First-principles data

According to r²SCAN, La2TiIr4Ge3 (P-4m2) has a real dielectric function ε_1(633 nm) of 11 and an optical dielectric constant (imaginary part, 633 nm) of 17.